Simulation summary

Q: What does r²SCAN give for Ti3Ge2Si4 (C222)?
A: The density is 5.076 g/cc, the mean distance to the closest neighbouring atom is 2.572 angstrom, the cell parameter a is 4.774 angstrom, the b lattice parameter is 8.284 angstrom, the unit-cell parameter c is 6.637 angstrom and the average of the 10 shortest interatomic distances from the Ti site is 2.702 angstrom.